With PW91, we obtain for the (001) surface of Hf2Au (I4/mmm) (5.8 Å film) a work function of 4.02 eV.